Compound; System; Functional; Remark; Result
α-cristobalite SiO2(101) with 4.9 single silanols per nm²; band of the symmetric C-H stretch of CH3 bonded to Ga (2 modes per cell) at the reacting site after the step O-H* + GaMe3 → O-GaMe2* + CH4, 1.6 nm² cell; r2SCAN+rVV10; "such values missed their lab check in r2SCAN+rVV10; the product may have lower forms"; "ω_harm (intensity-weighted mean) 3025 cm⁻¹; anharmonic frequency (Morse estimate) 2898 cm⁻¹; harmonic frequency with H replaced by D 2171 cm⁻¹"
clean Ru(0001) surface; "RuO4 adsorbed on a full inhibitor layer of ethanethiol (bound by EtSH → C2H5S* + ½ H2; 6.3 per nm²), less one molecule per cell,, 1.57 nm² surface unit cell"; r2SCAN+rVV10; "not checked against measurements; the inhibitors move aside, over an unknown barrier"; adsorption energy for molecular (undissociated) adsorption, negative if favourable -3.32 eV
substrate-free ZrO2 film 3 cation layers thick, cut parallel to the (001) plane of the monoclinic P21/c crystal; no adsorbates; r2SCAN+rVV10; "not checked against measurements; it may have no barrier to the lower form; only metastable"; "average bond length in cation layer 1 from the surface with the higher vacuum level 2.069 Å; average bond length in cation layer 2 from the surface with the higher vacuum level 2.132 Å; average bond length in cation layer 3 from the surface with the higher vacuum level 2.064 Å"
atomic Co adsorbed on Co/Si-terminated CoSi(100) precovered with 8.5 SiCl per nm²; 1.17 nm² cell; rev-vdW-DF2; "the layer rearranges into a higher form than its reference, and a lower one may exist; the search may have missed a lower arrangement of the layer"; "q_Bader(ads) -0.84 e; work-function difference between the surface with and without the adsorbate -0.05 eV; highest harmonic vibrational frequency of the adsorbate 322 cm⁻¹"
non-crystalline InGaZnO4; "Ga atom (bonded to 4 O; 3.48 Å from the defect) at an O vacancy holding one H (charge -1; as H on metal; the missing O was bonded to 1 In, 1 Ga and 2 Zn; nearest metals Ga at 2.0 Å, In at 2.1 Å, Zn at 2.3 Å, Zn at 2.4 Å and In at 3.6 Å)"; HSE06 on r2SCAN geometries; "such values missed their lab check; a learned potential made the glass; it may ionize in a larger cell; metals trap two of the electrons, and in HSE06 such forms are almost never as stable as charge +1"; ⁷¹Ga quadrupole coupling constant (C_Q) 16.2 MHz
Sr-substituted m-phase HfO2 (P21/c) with a Sr cation fraction of 3.12% and a compensating O-vacancy fraction of 1.56%; in-plane lattice fixed to the polar phase's (111) plane at 0% biaxial strain, most stable orientation of this phase, one Hf31SrO63 special quasirandom structure; r2SCAN; "not checked against measurements; the monoclinic phase is strongly distorted"; energy relative to the polar orthorhombic Pca2_1 film 30.4 meV per formula unit
rutile TiO2 with 1 Gd for Ti and 1 F for O in 8 formula units; lowest arrangement found, stress-free, space group P1, the ideal rutile cell's axes a ≤ b; PBEsol; "not checked against measurements; undoped rutile TiO2 comes out much too soft; includes local shifts around the defects"; "avg. Ti polar shift ∥ a 0.028 Å; mean Ti polar displacement ⟨ub⟩ 0.029 Å; average polar displacement of Ti along c 0.010 Å"
Ga on S's site in free-standing monolayer 2H-MoS2; -; r2SCAN+rVV10; -; q at EF = E_VBM + Eg/2 0.00 e